According to DFT (PBE), ordered In0.5Ga0.5As (space group P3m1, No. 156) has a density of 5.198 g/cm³, a mean distance to the nearest neighbour of 2.556 Å, a lattice constant a of 4.211 Å, a lattice constant c of 13.92 Å and a mean distance from the As site to its 4 nearest neighbours of 2.590 Å.
According to DFT (PBEsol), ordered Al0.5In0.5As (space group P4/mmm, No. 123) has a density of 5.993 g/cm³, a mean distance to the nearest neighbour of 2.798 Å, a lattice constant a of 3.456 Å, a lattice constant c of 6.765 Å and a mean distance from the Al site to its 14 nearest neighbours of 3.053 Å.
According to PBE+D3(BJ), Sc3Al2B3N8 (space group Pmm2) has a density of 2.860 g/cm³, a mean distance to the nearest neighbour of 1.677 Å, a lattice constant a of 2.857 Å, a lattice constant b of 6.080 Å, a lattice constant c of 11.14 Å and a mean distance from the Sc site to its 3 nearest neighbours of 1.996 Å.
At the DFT (PBEsol) level, Li2SbNbO6 (space group R-3, No. 148) shows a density of 5.130 g/cm³, a mean distance to the nearest neighbour of 1.969 Å, a lattice constant a of 5.148 Å, a lattice constant c of 13.73 Å and a mean distance from the Sb site to its 6 nearest neighbours of 1.987 Å.